Calculations on GeN$_3$Cl [No. 11] with PBEsol yield a mean distance between the germanium site and the 9 closest atoms of 2.776 Å.